ordered Zr0.75Ti0.25Se2 in R-3m, no. 166, two-dimensional (2D) nanosheet, 2 layers | HSE06+D3 | ionization potential: 5.97 eV
VAlF5 in Immm, (001) surface, 3.8 Å film | r2SCAN+D3(BJ)-ATM | ionization potential: 7.72 eV
BaMgBiH in P3m1, no. 156, (11-20) slab, 12.0 Å film | SCAN | ionization potential: 4.26 eV
YScAl2N4 in R3m, no. 160, (11-20) slab, 4.7 Å film | r2SCAN+SOC | ionization potential: 3.82 eV
YBiO4 in P2/c, no. 13, (001) slab, 10.9 Å film | r2SCAN+D3(BJ) | ionization potential: 7.61 eV
aluminum chloride oxide in Pca2_1, no. 29, two-dimensional (2D) nanosheet, 2 layers | rVV10 | ionization potential: 8.11 eV
ordered HfSe1.5Te0.5 in Pm, no. 6, two-dimensional (2D) nanosheet, 2 layers | HSE06+D3 | ionization potential: 5.37 eV
ScInS3, V_S× (next to 2 In and 1 Sc) in a sheet, 20-atom cell | PBEsol (remark: doubtful) | ionization potential: 6.28 eV
orthorhombic perovskite scandium chromite, (001) slab, 10.0 Å film | HSE06 (remark: not the ground state) | ionization potential: 6.09 eV
Pb4SnSe4Te in Cm, (010) surface, 4.3 Å film | LDA | ionization potential: 4.75 eV
AgHg2InS4 in Cm, (010) surface, 6.2 Å film | HSEsol | ionization potential: 6.15 eV
ordered ZnS0.2Se0.4Te0.4 in Cm, no. 8, (010) slab, 6.1 Å film | HISS | ionization potential: 6.34 eV
BaTeS3 in Pnma, no. 62, (001) slab, 11.0 Å film | HISS | ionization potential: 5.66 eV
Cd2HgS2Se in Imm2, (010) surface, 8.4 Å film | PBEsol | ionization potential: 5.61 eV
ordered PdSe0.5S1.5 in P2_1, no. 4, (100) slab, 5.8 Å film | r2SCAN+rVV10 | ionization potential: 5.53 eV
Ca3VN3 in Cmcm, no. 63, (001) slab, 7.5 Å film | LDA | ionization potential: 2.37 eV
Ga2Al2NP3 in Cm, no. 8, (010) slab, 3.7 Å film | LDA | ionization potential: 6.03 eV
ordered MoS0.5SeTe0.5, Sb_Te in a sheet, 12.5% Sb | HSE06 (remark: doubtful) | ionization potential: 5.68 eV
americium(III) oxychloride in P4/nmm, no. 129, (100) slab, 3.9 Å film | PBEsol+U | ionization potential: 5.99 eV
Sr2Bi2O2S3 in C2/m, no. 12, (010) slab, 7.9 Å film | HISS | ionization potential: 5.44 eV
Y2PbTe4 in C2/m, no. 12, (001) slab, 13.6 Å film | PBEsol | ionization potential: 5.37 eV
AlIn2Se3 in P1, no. 1, two-dimensional (2D) nanosheet, 2 layers | r2SCAN+rVV10 | ionization potential: 5.96 eV
CsPbAs in R3m, no. 160, (010) slab, 10.9 Å film | SG4 | ionization potential: 2.89 eV
In5GaSb6 in C2, no. 5, (100) slab, 6.8 Å film | TM | ionization potential: 4.67 eV
BaAgBiS3 in P2_1/m, no. 11, (001) slab, 8.8 Å film | r2SCAN+D3(BJ)-ATM | ionization potential: 5.55 eV
Mo3S2Se3Te in Cm, sheet, 1 layer | HISS (remark: doubtful) | ionization potential: 5.54 eV
scandium sesquiselenide in P2_1/m, no. 11, (010) slab, 9.5 Å film | HSE03 | ionization potential: 6.10 eV
Li4SeO5 in C2/c, no. 15, (001) slab, 15.5 Å film | r2SCAN | ionization potential: 5.73 eV
InGeS3 in P-31m, no. 162, two-dimensional (2D) nanosheet, 4 layers | HSE06+D3 | ionization potential: 6.73 eV
tin dibromide in P-3m1, no. 164, two-dimensional (2D) nanosheet, 1 layer | HSEsol | ionization potential: 7.05 eV
Y2GeCl2 in R-3m, no. 166, two-dimensional (2D) nanosheet, 2 layers | rVV10 | ionization potential: 4.41 eV
LiBaGaP2 in C2/m, (110) surface, 7.6 Å film | PBEsol | ionization potential: 4.05 eV